Task: estimate the DFT (r2SCAN) result for C on Si's site with added H near the interface of SiO2 on the polar faces of 4H-SiC (0.8 Å into the 4H-SiC from interface 1, the Si face, (0001), of 4H-SiC against SiO2) (remark: one site in one model; the passivant doesn't stay bonded at the defect; the same calculation in HSE06 missed its lab check).
Answer: ε(+1/0) − E_VBM, 4H-SiC 0.97 eV and ε(0/-1) − E_VBM, 4H-SiC 1.31 eV

Q: What does HISS give for H_i near the Al2O3/4H-SiC(0001) interface (4.8 Å into the 4H-SiC from interface 2, the C face, (000-1), of 4H-SiC against Al2O3, bonded to 1 C + 1 Si at charge +1, bonded to 3 Si at charge -1) (remark: one site in one model; the same calculation in HSE06 missed its lab check)?
A: The ε(+1/-1) − E_VBM, 4H-SiC is 2.13 eV.